Simulation summary

Formula  Symmetry  Case  Method  Remark  Result
Ni2Al3  P-3m1  Ag on Al's site, the lowest of the inequivalent sites, rich limits set by the pure elements or spontaneous vacancies, ignoring other compounds  PBEsol on r²SCAN geometries  not checked against measurements  heat of solution of bulk silver at the Ni-rich limit 0.54 eV; heat of solution of bulk silver at the Al-rich limit 1.58 eV
TaAs (tantalum arsenide)  I41md, #109  unsupported (001) film with a thickness of 1.17 nm, made, 8 atomic planes, different top and bottom terminations (top: Ta), ordered array of 8.4 O adatoms per nm² on the upper surface, at 300 K, current flow in the better-conducting in-plane ⟨100⟩ direction  PBEsol on rescaled r²SCAN geometries  not checked against measurements  ballistic conductance per unit width 4.93 G₀/nm; ballistic conductance normalised to cross-sectional area 0.328 ×10¹⁵ S/m²; ballistic conductance per unit area normalised by its bulk value 8.10; conductivity relative to bulk at the same constant relaxation time 7.78
OH on AlN(0001) with F:top-Al = 3:4  -  coverage 1.00 × 10¹⁴ cm⁻², molecular state  rev-vdW-DF2//r²SCAN+rVV10  not checked against measurements; the slab has an unscreened polarization field; a bond of the surface opens  energy of adsorption, negative when adsorption is favorable -2.43 eV
the aqueous cleavage of the Ge-Ge bond of GeH-Ge at a corner of a ten-atom cage cut from germanium and capped with H, as on a (111) face (a cluster model of germanium) by HF  -  3 further explicit waters, etchant at 1 mol/L, an alternative to the lowest path found, direct path with no adduct  r²SCAN-D4/SMD//B3LYP-D4  this method missed its lab check; rough, as a constrained structure stands in for a saddle; ωB97M-V's barriers for Ge and SiGe are far above those from measured etch rates  activation free energy at 25 °C (largest rise from the reactants or any earlier minimum) 178.6 kJ/mol
alpha-alumina  R-3c, #167  interstitial Pt, total spin moment of 0 μB in the 0 charge state and 1 μB in the -1 charge state, with a metastable structure in the 0 charge state  DD-r²SCAN + one-dimensional multiphonon theory with HSE06 coupling  one charge is never the lowest (negative U); one vibration describes it poorly; from an extrapolated curve; near or past the s-wave limit, so it only shows fast capture; such values missed their lab check badly, and real capture can be far faster  electron trapping cross-section at room temperature, direct multiphonon mechanism, trap charge 0 before capture 3e-13 cm²
amorphous In-Zn-O with In:Zn = 2:1  -  In atom (bonded to 6 O; 2.59 Å from the defect) at interstitial H (charge +1; as a hydroxyl; nearest metals In at 2.6 Å, In at 2.6 Å, In at 2.9 Å, In at 3.4 Å and In at 3.5 Å)  LAK on r²SCAN geometries  such values missed their lab check, which had only other elements; a learned potential made the glass  C_Q (e²qQ/h) of ¹¹⁵In -213 MHz
acid dissociation [Pb(C3H2O4)(H2O)3] ⇌ [Pb(C3H2O4)(OH)(H2O)2]⁻ + H⁺ in water  -  ligand, in any protonation state: malonate  r²SCAN-D4/SMD//B3LYP-D4 with no outer waters and a literature proton hydration energy  the same calculation in ωB97M-V/SMD missed its lab check; the method's mean absolute error on like measurements is 4.0 log units  acid ionization constant (pK_a) at 25 °C 11.2
α-cristobalite SiO2(101) with 4.9 single silanols per nm²  -  reaction O-SiPh(OMe)2* + H2O + H2O → O-SiPh(OH)(OMe)* + MeOH + H2O (co-reactant's ligand exchange; following O-H* + SiPh(OMe)3 → O-SiPh(OMe)2* + MeOH; the grafted Si is bonded to one O of the surface), 1.63 nm² cell  RPBE//r²SCAN+rVV10  r2SCAN+rVV10 missed its lab check on barriers; a higher saddle may lie on the way  activation energy (largest minimum-to-saddle rise) 1.48 eV; apparent barrier referenced to separated reactants 0.87 eV; reverse activation energy, taken as the largest rise from a minimum to a saddle point 1.02 eV
isolated Na atom on a single WSe2 layer  -  -  r²SCAN+rVV10  this method missed its lab check on metal adatoms  ΔE_ads from the free atom (negative = exothermic) -0.768 eV
reaction Ru(acac)3(g) + 1/2 H2(g) → Ru(s) + Hacac(g) + 2 CH2CO(g) + 5/2 C2H4(g) + CO2(g)  -  Hacac: acetylacetone (enol), acac: acetylacetonate  rev-vdW-DF2  this method missed its lab check, putting depositions too far uphill  reaction energy (electronic) 3.83 eV; reaction Gibbs energy at 200 °C with all gaseous species at partial pressures of 1 bar -0.58 eV; reaction Gibbs energy at 300 °C with all gaseous species at partial pressures of 1 bar -1.42 eV; reaction Gibbs energy at 400 °C with all gaseous species at partial pressures of 1 bar -2.24 eV
a-SiO2 on a-InGaZnO4  -  O atom (bonded to 1 H at 0.97 Å and 2 In at 2.09 to 2.13 Å; bonded to the added H; 0.9 Å into the amorphous InGaZnO4 from the interface) at a Ga vacancy with added 2 H (charge +1; 2.1 Å into the amorphous InGaZnO4 from the interface) in a stack  r²SCAN ΔSCF on HSE06 geometries  atoms' shifts narrowly missed their lab check; one small model of the interface; includes a wider rearrangement of the stack; an unsure alignment; atoms move off their sites  O 1s core-level shift (CLS) referenced to the same atom in the defect-free cell 1.66 eV
reaction HfCpCl3* + SiI3* → HfCpCl2* + SiClI3* on Si-terminated HfSi(210) (axes b < c < a)  -  -  rev-vdW-DF2  this method missed its lab check; an adsorbate has partly split; the barrier may be too low, as DFT didn't follow the whole path  E_act vs. separately adsorbed reactants 1.83 eV
Al3Ru2  I4/mmm, #139  Nb dopant on an Al site, most stable of the symmetry-inequivalent sites  RPBE on r²SCAN geometries  not checked against measurements  heat of solution of niobium (references: bulk Nb and bulk Al) 0.14 eV
dissociation of adsorbed HI into adsorbed H and I on Ir(111) with 7.8 preadsorbed Cl atoms per nm²  -  A = 1.03 nm²  RPBE//rev-vdW-DF2  the search may have missed a lower arrangement of the layer; any barrier to entering the layer is left out  transition-state energy relative to the gas-phase reactant 0.86 eV
orthorhombic (Pca2_1) Hf0.5Zr0.5O2(001) ferroelectric capacitor with Mo(110) electrodes at zero bias  -  8 cation planes thick, ordered alloy, bcc Mo strained to fit the film, abrupt single-domain model, polarization counted from cubic fluorite, with V in place of all the outermost cations and 1/2 O added for each outermost cation at its top interface, at the top electrode  r²SCAN+rVV10  this method missed its lab check; sensitive to spin; includes any change in the interface's bonding  ΔΦB for electrons (P away from electrode − P toward electrode) -0.11 eV; λ_eff of the electrode/film interface -0.009 Å
vitreous HfSiO4  -  reaction Si-O + NH3 → Si-NH2 + H-O of one molecule with one Si-O bond, one representative 1.59 Å Si–O bond in a 157° Si–O–Hf linkage, with 4 O ligands on the attacked Si and 1 Si and 1 Hf on the leaving O  r²SCAN+rVV10  a learned potential made the glass; the attacked bond doesn't fully break; a higher saddle may lie on the way  computed Γ-point band gap of the cell at the transition state 3.46 eV
H/Si(100)-(2×1) (1 H per dimer atom, then H → I at 5.1 nm⁻²)  -  recoil ejection of I from the surface, momentum imparted along the outward normal to the topmost atom, I, held to the surface by 1 I-Si bond, 1.18 nm² surface cell at 0 K  r2SCAN  -  initial length of the I–Si bond to the surface 2.45 Å; pre-kick Bader charge of the kicked I -0.50 e
Al3Os2  I4/mmm, #139  unsupported (110) film with a thickness of 2.2 nm, made, 10-atomic-layer-thick film  PBEsol + non-self-consistent spin-orbit coupling on rescaled r²SCAN geometries  -  N(EF) 0.559 states/(eV atom)
substitutional Nb_Hf in the a-HfO2-based stack between TiN(001) electrodes, O excess 5.2 nm⁻²  -  2.6 Å from the terminating plane of the electrode at interface 1, local bonding 1 N + 7 O, density per area 8.6×10¹³ cm⁻²  HSE06  one site in one model; a hybrid's energy for a metal is a doubtful reference; not checked against measurements  formation energy at the electrode's Fermi level (against bcc Nb and hcp Hf) 2.69 eV
diffusive transport of silver along the Σ3[1-10](112) symmetric tilt GB in molybdenum (bcc)  -  -  PBEsol  the same calculation in r2SCAN missed its lab check  segregation energy, E_seg, with respect to the most stable bulk site in Mo (negative for attraction) -0.37 eV
gas-phase ion-pair formation e⁻ + MnCp(CO)(PH3) → MnCp(CO)⁻ + PH3⁺ + e⁻  -  -  r²SCAN-D4//ωB97X-D3(BJ)  not checked against measurements; a ground state's spin is unsure  thermodynamic threshold (T = 0 K) 9.85 eV
bare RuO2(110)  -  ordered monolayer of the carboxylic acid C13H26O2 (R-COOH → RCOO* + H*, R = dodecyl, H* on a surface anion), 2.55 molecules per nm², 1 per cell  optB88-vdW on rev-vdW-DF2 geometries  this kind of calculation missed its lab check; r2SCAN+rVV10's magnetism here may be an artefact; such changes were mostly too negative; noisy by about 0.05 eV; without spin, though the layer may be magnetic  ΔΦ -0.93 eV
the reaction HCN* → CN* + H* on Al/Ir-terminated IrAl(110) precovered with 15.6 Al per nm²  -  1.02 nm² cell  RPBE//rev-vdW-DF2  -  activation energy from the adsorbed reactant 1.73 eV; transition-state energy relative to the gas-phase reactant 1.02 eV; transition-state energy relative to that on the clean surface, both referenced to the gas phase 0.80 eV
β-silicon nitride  -  Se dopant on a N site, charge +2, spin 1/2, on the N site with 3 Si at a mean 1.73 Å, about C3h symmetry, nucleus: Si with 4 N at 1.72 to 1.74 Å, 4.4 Å from the atom with the most spin, mean of 6 alike  HSE06  -  net spin within the atom's Voronoi cell 0.000 electrons
amorphous In-Ga-Zn oxide (In:Ga:Zn = 2:1:3)  -  10 O atoms (those within 4 Å of the defect) at interstitial H (charge -1; as H on metal; nearest metals Zn at 1.6 Å, In at 1.9 Å, In at 3.1 Å, In at 3.3 Å and Zn at 3.5 Å)  r2SCAN  not checked against measurements; a learned potential made the glass; usually not the lowest form at this charge; without the cell's charged background, about 0.2 eV higher per unit of positive charge  mean O 1s ΔBE (initial state, same atoms, defective minus defect-free) -0.11 eV
amorphous InGaZnO4 (cooled at 3 K/ps)  -  Zn atom (neighbours O at 1.94, 1.99, 2.00 and 2.02 Å; nearest metal Zn at 3.04 Å; 2.17 Å from the defect) at an O vacancy (charge +2; the missing O was bonded to 2 Ga and 2 Zn; nearest metals Ga at 2.1 Å, Zn at 2.2 Å, Zn at 2.3 Å, Ga at 2.4 Å and In at 3.4 Å)  r2SCAN  such values missed their lab check; a learned potential made the glass  ⁶⁷Zn quadrupolar coupling constant C_Q 22.6 MHz; quadrupole asymmetry parameter η 0.26
amorphous Na2Si2O5  -  one H2O molecule, at one cell's bottleneck, in a ring of 4 Na, 2 Si and 6 O atoms, centred 1.94 Å from the nearest atom of the undisturbed glass, closest contact H to O 1.48 Å, at the transition state  r²SCAN+rVV10  a learned potential made the glass; bonds of the glass change; for the intact gas, which may also react with the glass; one of the path's saddles is unconfirmed, so the barrier may be too low; a lower path may be missing  7th highest harmonic normal-mode frequency of the gas species with the glass network fixed 380 1/cm; 8th highest harmonic normal-mode frequency of the gas species with the glass network fixed 340 1/cm
phosphorus-doped γ-InSe, R3m, with P substituting for 2% of the Se atoms (3.4×10²⁰ /cm³)  -  bulk, neutral dopants in a periodic supercell, site with 3 In neighbors below the layer midplane (along z), pristine r2SCAN+rVV10 lattice constants, 3m site symmetry, SOC neglected  r²SCAN on r²SCAN+rVV10 geometries  the same calculation in HSE06 missed its lab check; another form is close in energy, and other methods may prefer it  computed host band gap change from the same number of free holes alone (jellium countercharge, no dopant atoms) 0.011 eV; blue shift of the absorption edge of the undoped host at the same hole concentration in jellium 0.479 eV; optical effective mass for the same hole doping modelled by a uniform neutralising background instead of dopants 0.490 mₑ; unscreened plasma energy of the undoped host at the same hole concentration with a jellium background 0.978 eV
hydroxylated rutile SnO2(110), with 4.7 terminal OH and 4.7 bridging OH per nm²  -  etch step *Sn + *OH + HF(g) + HF(g) → *Sn-F + HF(g) + H2O(g) (HF turning OH into H2O, with a second HF as the proton's relay), in-plane cell area of 1.29 nm²  r²SCAN+rVV10  sensitive to the slab's thickness  vacuum-aligned HOMO level of the starting slab -7.49 eV; E_LUMO (slab, before reaction, vs. vacuum) -5.20 eV; transition-state shift in the cell's outward dipole moment, referenced to the surface before the step -0.21 e Å
non-crystalline In–Ga–Zn oxide with [In]:[Ga]:[Zn] = 5:1:3  -  Zn atom (neighbours O at 1.87, 1.87 and 1.98 Å; nearest metal In at 3.12 Å; 2.34 Å from the defect) at an O vacancy (charge +2; the missing O was bonded to 1 In and 3 Zn; nearest metals Zn at 2.2 Å, In at 2.2 Å, Zn at 2.3 Å, Zn at 2.3 Å and In at 2.8 Å)  HSE06 ΔSCF on r²SCAN geometries  not checked against measurements; a learned potential made the glass; without the cell's charged background, about 0.2 eV higher per unit of positive charge  Zn 2p chemical shift in binding energy, referenced to the average of all Zn sites in the defect-free film 0.72 eV
OH-terminated m-ZrO2(-111) (4.5 bridging OH nm⁻²)  -  surface O atom (bonded to H and Zr, and to Mo of the adsorbate; 0.2 Å above the adsorbate-free surface's top heavy atom) beside intact adsorbed MoOCl4, surface concentration Γ = 0.75 nm⁻²  PBEsol ΔSCF on r²SCAN+rVV10 geometries  its lab check passed, but had no case like this; a bond of the surface opens  O 1s BE (vs. E_vac of the adsorbate-free surface, one-point calibration to experiment) 536.44 eV; XPS chemical shift of O 1s from the substrate component 1.61 eV
activated complex in the gas-phase protolytic reaction TaCl5 + CH3C(O)OH → Ta(CH3C(O)O)Cl4 + HCl  -  on the S = 0 spin surface  ωB97X-D3(BJ)  -  H···Cl separation in the nascent bond 1.29 Å; Mayer bond order between the bond-forming H and Cl atoms 0.94